r2SCAN+rVV10 predicts that AlMe2Cl adsorbed on β-Si3N4(10-10) with 4.5 NH2 and 4.5 NH per nm² (coverage 0.76 per nm², intact) has a shortest adsorbate–surface Al–N distance of 1.99 Å, a min. d(H···Cl), H-bond with surface N-H as the donor of 2.36 Å, a largest change in Al-Cl bond length on adsorption of 0.106 Å and a largest change in Al-C bond length on adsorption of 0.043 Å.

r2SCAN+rVV10 gives AlMe3 adsorbed on GaN(10-10), with one NH2 on each top Ga and one H on each top N (coverage 1.01 per nm², intact) a shortest adsorbate–surface Al–N distance of 2.02 Å and a largest change in Al-C bond length on adsorption of 0.045 Å.

r2SCAN+rVV10 gives AlMe3 adsorbed on Si(100)-(2×1), with one NH2 and one H on each dimer, and every NH2 on the same side of the row (coverage 0.85 per nm², intact) a shortest adsorbate–surface Al–N distance of 2.04 Å and a largest change in Al-C bond length on adsorption of 0.040 Å.

r2SCAN+rVV10 gives AlCl₃ on AlN(101̄0) with every top Al capped by one NH₂ and every top N capped by one H (molecularly adsorbed at 1.08 per nm²) a shortest adsorbate–surface Al–N distance of 1.96 Å, a min. d(H···Cl), H-bond with surface N-H as the donor of 2.32 Å and a largest change in Al-Cl bond length on adsorption of 0.254 Å.